monoclinic HfO2, In at the Hf position complexed with the O vacancy, in its lowest form at each charge by HSE (remark: not checked against measurements) -> relaxation volume (charge +2, Fermi level at the valence band top) 2.7 Å³, relaxation volume (charge +2, Fermi level at the conduction band bottom) 2.8 Å³